First-principles data

Hg7O6Cl2 [P-1] / r2SCAN+rVV10 / magnetic moment per atom: 0.00 μB/atom
LaPdCd$_4$ [Cmcm] / DFT (PBE) / magnetic moment per atom: 0.00 μB/atom